DFT results

Formula; Symmetry; Case; Theory; Result
NbRuFePt; Pmmm; neutral Nb-on-Ru antisite, 32-atom cell; DFT-PBEsol; "density of states within about 0.4 eV of the Fermi level 0.871 states/eV per atom; spin polarisation near the Fermi level -18.70 %; net spin moment of the cell 11.84 μB; largest spin moment on one atom 1.772 μB"
InBiO4; Cmmm, #65; sulfur dopant on an oxygen site (S_O) (next to 2 Bi and 1 In), on 1 of 16 sublattice sites; DFT-r2SCAN; "lattice constant a 6.798 Å; lattice constant b 7.345 Å; lattice constant c 3.375 Å; mean distance from the doped site to its 3 nearest neighbours 2.473 Å; change in volume per atom 5.047 %"
ScPt2Si(010) surface; Cmcm, #63; slab thickness = 9.8 Å; DFT-r2SCAN; density of states within about 0.2 eV of the Fermi level 0.299 states/eV per atom
Hf6CoP2; P31m, #157; -; PBEsol+DMFT; "largest lasting moment of a d shell in the paramagnet 0.075 μB; largest instantaneous moment of a d shell 1.424 μB"
Sr5N2S2; C2/m, #12; -; DFT-PBEsol; "hole mass (harmonic mean over directions) 2.092 m_e; shear modulus (Hill average) 26.01 GPa; Young's modulus (Hill average) 67.01 GPa; Poisson's ratio (Hill average) 0.288; longitudinal speed of sound in a polycrystal 4.667 km/s"
SrIn2N2(11-20) surface; P63/mmc, #194; slab thickness = 7.0 Å; DFT-r2SCAN; surface energy 1.1 J/m²
Ag4Al3GaSe8; P1, #1; -; DFT-PBEsol; energy of formation -0.5 eV per atom
InB3P4; P-4m2, #115; selenium dopant on a phosphorus site (Se_P) (next to 4 B), dopant: Se, 12.5%; DFT-r2SCAN; "lattice constant a 3.419 Å; lattice constant c 10.16 Å; mean distance from the doped site to its 4 nearest neighbours 2.184 Å; change in volume per atom 2.497 %"